Calculated properties

We ran rVV10 on Mo3Se2Te6W [No. 156] and found that its E_f is -0.22 eV atom⁻¹.